Simulation summary

Task: estimate the DFT-r2SCAN result for MgB (No. 69).
Answer: bare Drude plasma energy 5.50 eV, minimum principal-axis bare plasma energy ħω_p,min 4.53 eV, lowest plasmon energy 4.12 eV, width of the transparent window on the high-energy side of the plasmon 0.00 eV, plasmonic figure of merit −ε′/ε″ at 633 nm 1.7 and solar absorptance α_s (opaque) 29 %

Task: estimate the DFT-r2SCAN result for ScAsTe (Pnma).
Answer: bulk modulus B 74 GPa